Computed values

ScSbSeTe2, sheet / HSE06 (remark: doubtful: the step to a band edge, which was taken from another method's bands, may not hold here) / ionization energy 4.51 eV